DFT results

## MgTi₂Mo (P4/mmm), (110) surface, 9.1 Å film
DFT-r2SCAN results
electronic DOS in a window of about ±0.2 eV centered on the Fermi energy: 1.186 states/eV per atom

## MoNiP (Pnma), (110) surface, 9.2 Å film
HSEsol results
electronic DOS in a window of about ±0.2 eV centered on the Fermi energy: 0.421 states/eV per atom

## Fe₄Co (Fmmm)
DFT-r2SCAN results
remark: doubtful: two programs disagree under PBEsol
electronic DOS in a window of about ±0.2 eV centered on the Fermi energy: 0.495 states/eV per atom

## Ag₃Sn (I4/mmm), (100) surface, 8.4 Å film
DFT-PBEsol results
remark: doubtful: the k-mesh, or the interpolation on it, may be too coarse
electronic DOS in a window of about ±0.2 eV centered on the Fermi energy: 0.419 states/eV per atom

## SrCu₃ (R3̄m), (112̄0) surface, 6.2 Å film
DFT-r2SCAN results
electronic DOS in a window of about ±0.2 eV centered on the Fermi energy: 0.363 states/eV per atom

## Y2Al3Si2 (C2/m)
DFT (LDA) results
electronic DOS in a window of about ±0.2 eV centered on the Fermi energy: 0.299 states/eV per atom

## Sc2HfIr3 (P4/mmm), (110) surface, 4.4 Å film
vdW-DF-cx results
remark: doubtful
electronic DOS in a window of about ±0.2 eV centered on the Fermi energy: 0.611 states/eV per atom

## TaNb₃Mo (P1̄), (010) surface, 10.3 Å film
DFT-r2SCAN results
electronic DOS in a window of about ±0.2 eV centered on the Fermi energy: 1.003 states/eV per atom

## CePd2Si2 (I4/mmm), (100) surface, 6.2 Å film
DFT-PBEsol results
remark: doubtful
electronic DOS in a window of about ±0.2 eV centered on the Fermi energy: 1.979 states/eV per atom

## YPd₂Sb (P6₃/mmc), (112̄0) surface, 11.3 Å film
DFT-HSE06 results
electronic DOS in a window of about ±0.2 eV centered on the Fermi energy: 0.396 states/eV per atom

## FePtCu (Imm2), (010) surface, 9.1 Å film
HISS results
electronic DOS in a window of about ±0.2 eV centered on the Fermi energy: 0.265 states/eV per atom
spin polarisation in the vicinity of the Fermi level: -14.75 %
maximum spin magnetic moment on a single atom: 3.582 μB

## WVS₄ (Cm), two-dimensional crystal, 1 layer
r2SCAN+D3(BJ) results
electronic DOS in a window of about ±0.2 eV centered on the Fermi energy: 0.439 states/eV per atom

## Ag₂Al (P4/nmm), (100) surface, 5.7 Å film
DFT-r2SCAN results
electronic DOS in a window of about ±0.2 eV centered on the Fermi energy: 0.292 states/eV per atom

## YMn2Si2 (I4/mmm), (100) surface, 5.8 Å film
DFT-PBEsol results
electronic DOS in a window of about ±0.2 eV centered on the Fermi energy: 0.808 states/eV per atom
spin polarisation in the vicinity of the Fermi level: -33.06 %
maximum spin magnetic moment on a single atom: 2.566 μB

## WAl (Fd3̄m), (111) surface, 10.8 Å film
HSE03 results
electronic DOS in a window of about ±0.2 eV centered on the Fermi energy: 0.356 states/eV per atom

## marcasite-type CoSe₂
DFT-PBEsol results
electronic DOS in a window of about ±0.2 eV centered on the Fermi energy: 0.807 states/eV per atom

## Ta₂WC₃ (I4/mmm), (001) surface, 6.6 Å film
DFT (LDA) results
electronic DOS in a window of about ±0.2 eV centered on the Fermi energy: 0.460 states/eV per atom

## Sc₂Al₃Ge₂, (100)-oriented film, about 10 Å thick (on the ordered crystal's own axes), with Mg for the outermost Al
DFT-r2SCAN results
electronic DOS in a window of about ±0.2 eV centered on the Fermi energy: 0.358 states/eV per atom

## Pd₆Cu₂Ge (P6̄2m)
vdW-DF3-opt2 results
electronic DOS in a window of about ±0.2 eV centered on the Fermi energy: 0.476 states/eV per atom

## Ti₂TaMn₃ (P4/mmm)
TASK results
electronic DOS in a window of about ±0.2 eV centered on the Fermi energy: 0.865 states/eV per atom

## Pt₂GeSi (Pmma), (100) surface, 9.8 Å film
DFT-PBEsol results
electronic DOS in a window of about ±0.2 eV centered on the Fermi energy: 0.189 states/eV per atom

## V₂NiCu (P4/mmm), (110) surface, 8.8 Å film
vdW-DF3-opt1 results
electronic DOS in a window of about ±0.2 eV centered on the Fermi energy: 1.141 states/eV per atom

## Ta₈Nb₃ (C2/m), (110) surface, 4.4 Å film
DFT-PBEsol results
electronic DOS in a window of about ±0.2 eV centered on the Fermi energy: 1.224 states/eV per atom

## Ba₃TcO₆ (C2/m)
BEEF-vdW results
electronic DOS in a window of about ±0.2 eV centered on the Fermi energy: 0.708 states/eV per atom

## Ti₅Fe₄Ga (P4/mmm), (101) surface, 5.7 Å film
DFT-r2SCAN results
electronic DOS in a window of about ±0.2 eV centered on the Fermi energy: 0.835 states/eV per atom

## Zr8Sn, (110) film, about 14 Å thick ({100} on the underlying cubic axes), with Sc for the outermost Zr
DFT-r2SCAN results
electronic DOS in a window of about ±0.2 eV centered on the Fermi energy: 1.416 states/eV per atom

## HfPtPd₂ (Cmcm)
DFT-HSE06 results
electronic DOS in a window of about ±0.2 eV centered on the Fermi energy: 0.202 states/eV per atom

## half-Heusler ErAuSn (F-43m), (110) surface, 4.7 Å film
DFT-r2SCAN results
electronic DOS in a window of about ±0.2 eV centered on the Fermi energy: 1.301 states/eV per atom
spin polarisation in the vicinity of the Fermi level: -70.07 %
maximum spin magnetic moment on a single atom: 2.727 μB

## IrNi₅ (P6̄2m), (101̄0) surface, 3.8 Å film
DFT (LDA) results
electronic DOS in a window of about ±0.2 eV centered on the Fermi energy: 1.952 states/eV per atom
spin polarisation in the vicinity of the Fermi level: -39.62 %
maximum spin magnetic moment on a single atom: 0.770 μB

## Pt₃Cu₄Al (R3m), (112̄0) surface, 4.1 Å film
DFT-PBEsol results
electronic DOS in a window of about ±0.2 eV centered on the Fermi energy: 0.946 states/eV per atom

## Ta4W, (100) film, about 7 Å thick ({210} on the underlying cubic axes), with Nb for the outermost Ta
DFT-r2SCAN results
electronic DOS in a window of about ±0.2 eV centered on the Fermi energy: 0.927 states/eV per atom

## V5Co8 (R-3m), (10-11) surface, 3.9 Å film
DFT-r2SCAN results
remark: doubtful
electronic DOS in a window of about ±0.2 eV centered on the Fermi energy: 0.892 states/eV per atom
spin polarisation in the vicinity of the Fermi level: -13.20 %
maximum spin magnetic moment on a single atom: 1.874 μB